tetragonal MoSnS$_4$ (I$\bar{4}$) by PET-MAD-S 1.6+D3(BJ) (machine-learned potential) (remark: without LO-TO splitting) -> highest zone-center phonon 426 cm-1
orthorhombic ZnSbP (I2$_1$2$_1$2$_1$) by MACE-MPA-0 (machine-learned potential) -> volume 24 Å³/atom
rhombohedral AlIn$_5$N$_6$ (R3) by r2SCAN -> elastic Debye temperature 432.8 K
tetragonal RuNiAgAl$_2$ (I4mm), +0.75% (001) biaxial strain by PET-OMat-S (machine-learned potential) -> volume 14 Å³/atom
BaSrBr2I2 (Imma) by optB86b-vdW -> theoretical band gap 3.7 eV
rhombohedral La$_4$Sc (R$\bar{3}$m), at p = 1.5 GPa by HSE03 -> volume 34 Å³/atom
Zr3Ti3Ge2P (P-62m) by PBEsol -> elastic constant C33 216.5 GPa, elastic constant C44 111.1 GPa, Poisson's ratio (Hill average) 0.244, longitudinal speed of sound in a polycrystal 6.522 km/s, transverse speed of sound in a polycrystal 3.795 km/s, elastic Debye temperature 486.9 K
orthorhombic MgAl$_3$ (Fmmm) by HSE06 -> volume 18 Å³/atom